amorphous InGaZnO4 with 6.9×10¹⁴ OH/cm², reaction O-SiH3* + H2O → O-SiH2(OH)* + H2 (co-reactant's ligand exchange; following O-H* + SiH3(NiPr2) → O-SiH3* + HNiPr2; the grafted Si is bonded to one O of the surface), in-plane supercell area 1.16 nm²
functional: transition-state theory on ωB97M-V//r2SCAN+rVV10
remark: r2SCAN+rVV10 missed its lab check on barriers; a higher saddle may lie on the way; one patch of a glass that a learned potential made; the barrier may be largely the molecule's release from another site
log10 of the surface reaction rate constant in s⁻¹, starting from the adsorbed state, at 400 °C: 1.2

SrTiO3/LaAlO3 superlattice (perovskite structure, (001) orientation), cation planes per layer: 1 and 1 alternating, stress: 0, space group: P4bm, axes: pseudocubic, a ≤ b
functional: r2SCAN+rVV10
remark: not checked against measurements
a-axis lattice constant: 3.825 Å
length of lattice vector b: 3.825 Å
lattice parameter c: 3.866 Å
V_cell/Z: 56.55 Å3
average cation–anion–cation bond angle between linked octahedra: 170.9 deg